DFT results

We ran ωB97M-V//ωB97X-D3(BJ) on gas-phase abstraction from RhCl3 by SiH3 to form RhCl2 and SiH3Cl (remark: this method missed its lab check on activation energies; a ground state's spin is unsure) and found that its activation enthalpy at 298 K (from separated reactants, doublet path) is -246.0 kJ/mol.

When the gas-phase reaction CH3CH2SH + cyclo[OSiH2OSiH2OSiH2] → CH3CH2SSiH2OSiH2OSiH2OH (second reactant: a molecular model of a siloxane ring of three Si; surface modeled: silica) is calculated with CCSD(T)//ωB97X-D3(BJ) (remark: not checked against measurements), the activation enthalpy at 298 K (from separated reactants, singlet path) is 137.4 kJ/mol.

When the gas-phase reaction ScEt3 → ScHEt2 + C2H4 is calculated with ωB97M(2)//PBE0-D3(BJ) (remark: not checked against measurements; the saddle lies below the separated products), the activation enthalpy at 298 K (one step) is 78.0 kJ/mol.

When the reaction SnCl4(g) + SiH2Cl2(g) → Sn(SiHCl2)Cl3(g) + HCl(g) is calculated with PW6B95-D3(BJ)//ωB97X-D3(BJ) (remark: not checked against measurements), the activation enthalpy at 298 K (from separated reactants, singlet path) is 201.7 kJ/mol.

We ran PW6B95-D3(BJ)//ωB97X-D3(BJ) on Co(CH2CHCH2)(CO)2 + H2O → CoH(CH2CHCH2)(OH)(CO)2 (gas phase, oxidative addition) (remark: the same calculation in ωB97M-V missed its lab check on activation energies) and found that its activation enthalpy at 298 K (from separated reactants, singlet path) is 158.0 kJ/mol.

When the gas-phase reaction W(OEt)6 + H2O → W(OH)(OEt)5 + EtOH is calculated with r2SCAN-D4//PBE0-D3(BJ) (remark: not checked against measurements; the barrier from the reactants' complex may be much higher), the activation enthalpy at 298 K (one step, from separated reactants) is 52.6 kJ/mol.

We ran PBE0-D3(BJ)//ωB97X-D3(BJ) on the gas-phase reaction AlH(CH3)2 + SiH3N(CH3)2 → AlH(N(CH3)2)(CH3) + SiH3CH3 (remark: not checked against measurements) and found that its activation enthalpy at 298 K (from separated reactants, singlet path) is -2.9 kJ/mol.

We ran r2SCAN-D4//PBE0-D3(BJ) on the gas-phase reaction Ti(OMe)4 + NH3 → Ti(NH2)(OMe)3 + MeOH (remark: not checked against measurements; the saddle lies below the separated products; the barrier from the reactants' complex may be much higher) and found that its activation enthalpy at 298 K (one step, from separated reactants) is 41.7 kJ/mol.

We ran PBE0-D3(BJ) on the gas-phase reaction Zr(tBu)(NMe2)3 → ZrH(NMe2)3 + Me2C=CH2 (remark: not checked against measurements) and found that its activation enthalpy at 298 K (one step) is 125.9 kJ/mol and its activation entropy at 298 K and 1 bar (one step) is -4 J/(mol K).

We ran PW6B95-D3(BJ)//ωB97X-D3(BJ) on the metathesis reaction PtCl2(CO)2 + Zn(C2H5)2 → Pt(C2H5)Cl(CO)2 + Zn(C2H5)Cl in the gas phase (remark: not checked against measurements) and found that its activation enthalpy at 298 K (from separated reactants, singlet path) is 16.6 kJ/mol.

When the gas-phase reaction GaBr3 + H2S → GaBr2(SH) + HBr is calculated with ωB97M-V//PBE0-D3(BJ) (remark: not checked against measurements; the saddle lies below the separated products; the barrier from the reactants' complex may be much higher), the activation enthalpy at 298 K (one step, from separated reactants) is 26.6 kJ/mol, the Gibbs energy of activation at 298 K and 1 bar (one step, from separated reactants) is 70 kJ/mol, the Gibbs energy of activation at 500 K and 1 bar (one step, from separated reactants) is 100 kJ/mol and the Gibbs energy of activation at 700 K and 1 bar (one step, from separated reactants) is 130 kJ/mol.

When the gas-phase reaction PBr3 + NH3 → PBr2(NH2) + HBr is calculated with CCSD(T)//PBE0-D3(BJ) (remark: not checked against measurements; the barrier from the reactants' complex may be much higher), the activation enthalpy at 298 K (one step, from separated reactants) is 27.8 kJ/mol.

We ran ωB97M(2)//PBE0-D3(BJ) on the gas-phase reaction Si(OH)(OtBu)3 + HF → SiF(OH)(OtBu)2 + tBuOH (remark: not checked against measurements; the barrier from the reactants' complex may be much higher) and found that its activation enthalpy at 298 K (one step, from separated reactants) is 54.4 kJ/mol.

When the gas-phase reaction Al(iPr-amd)(C2H5)2 → AlH(iPr-amd)(C2H5) + C2H4 (iPr-amd: N,N'-diisopropylacetamidinate) is calculated with rev-vdW-DF2//PBE0-D3(BJ) (remark: the same calculation in ωB97M-V missed its lab check on main-group barriers), the activation enthalpy at 298 K (one step) is 189.8 kJ/mol.

We ran PW6B95-D3(BJ)//ωB97X-D3(BJ) on gas-phase ligand exchange between SiCl(CH3)3 and SiH3N(CH3)2 to give Si(CH3)3(N(CH3)2) and SiH3Cl (remark: not checked against measurements) and found that its activation enthalpy at 298 K (from separated reactants, singlet path) is 106.8 kJ/mol.

We ran ωB97M(2)//PBE0-D3(BJ) on the gas-phase reaction VO(OiPr)3 → VO(OH)(OiPr)2 + propene (remark: not checked against measurements) and found that its activation enthalpy at 298 K (one step) is 242.0 kJ/mol.

When the gas-phase reaction TaH(OEt)4 → Ta(OEt)3 + EtOH is calculated with ωB97M(2)//PBE0-D3(BJ) (remark: not checked against measurements; the saddle lies below the separated products), the activation enthalpy at 298 K (one step) is 231.0 kJ/mol.

We ran ωB97M-V//ωB97X-D3(BJ) on the gas-phase oxidative addition CoCp(CO) + CH4 → CoH(CH3)Cp(CO) (remark: this method missed its lab check on activation energies) and found that its activation enthalpy at 298 K (from separated reactants, singlet path) is 88.0 kJ/mol.